Simulation summary

- amorphous phase of InGaZnO4 (270 K/ps quench), Zn atom (bonded to 4 O; 2.00 Å from the defect) at an O vacancy (charge +2; the missing O was bonded to 2 In and 1 Zn; nearest metals Zn at 2.0 Å, In at 2.5 Å, In at 2.6 Å, Zn at 2.8 Å and Zn at 3.0 Å): LAK on r²SCAN geometries (remark: such values missed their lab check; a learned potential made the glass; includes a lasting rearrangement of the glass) C_Q(⁶⁷Zn) 12.3 MHz